| Compound | Space group | Case | Functional | Result |
|---|---|---|---|---|
| TaPt5 | C2/m | - | BLYP | formation energy -0.53 eV atom⁻¹ |
| LiAlSiGeO6 | P2 | (010) biaxial strain, ε = +1% | HSE06 hybrid DFT | V/N 13.9 Å³/atom |